Computed values

- α-cristobalite SiO2(101) with a single-silanol density of 4.9 nm⁻², band of the O-H stretch of OH bonded to Si (one mode per cell) at the reacting site before the step Zr-O-H* + HfCl4 → Zr-O-HfCl3* + HCl (earlier: ZrCl4 binds at O-H and loses Cl as HCl, then H2O replaces the grafted group's Cl with OH, releasing HCl (three times)), lateral cell size 1.6 nm²: r2SCAN+rVV10 average length of the stretching bonds 0.963 Å, bond-projected interatomic force constant in Cartesian coordinates 49.3 eV/Å²
- a-Si3N4 with 4.3 NH2 sites/nm² and 4.3 NH sites/nm², band of the N-H stretch of weakly hydrogen-bonded NH bonded to two Si (one mode per cell) at the reacting site after the step N-H* + Hf(NMe2)4 → N-Hf(NMe2)3* + HNMe2, lateral cell size 1.2 nm²: DFT-PBEsol (remark: one small patch, and a learned potential made the glass; the product may have lower forms) average length of the stretching bonds 1.019 Å
- clean Si(001)-2×1, band of the Si-C stretch of CH3 bonded to Si (one mode per cell) at the reacting site after the step SiH3CH3(g) → SiH2CH3* + H* (at the two atoms of one dimer (bare Si and bare Ge)), 2.4 nm² cell: rev-vdW-DF2 (remark: the product may have lower forms) average length of the stretching bonds 1.881 Å